Simulation summary

Hf₁₀Pd₅Pt in Cm, No. 8, far configuration by SevenNet-0 (machine-learned potential) => pair interaction energy (negative = attractive) -0.053 eV
B24C5As in Cm, middle pair by r2SCAN (remark: doubtful: the reference from which the result counts may be unsound) => pair interaction energy (negative = attractive) 0.340 eV
Cd₅CuZnSTe₆ in P1, No. 1, middle dopant–dopant configuration by mBEEF (remark: doubtful: it includes the strain energy of another functional's geometry) => pair interaction energy (negative = attractive) -0.125 eV
Sc₃Hf₉Al₂₂Ga₂ in P1, No. 1, far configuration by r2SCAN (remark: doubtful: the reference from which the result counts may be unsound) => pair interaction energy (negative = attractive) -0.084 eV
Ag11AuSn4 in Pm, close pair by r2SCAN => pair interaction energy (negative = attractive) 0.047 eV
Hg₅BiTe₆ in P1, No. 1, two dopants in close proximity by HSE06 (remark: doubtful: it includes the strain energy of another functional's geometry) => pair interaction energy (negative = attractive) -0.250 eV
In₆Ga₂P₂As₅Te in P3m1, No. 156, far configuration by HSE06 (remark: doubtful: it includes the strain energy of another functional's geometry) => pair interaction energy (negative = attractive) 0.225 eV
Ta₄Nb₂Si₂C₇P in Pm, No. 6, two dopants in close proximity by r2SCAN+SOC (remark: doubtful: it includes the strain energy of another functional's geometry) => pair interaction energy (negative = attractive) -3.438 eV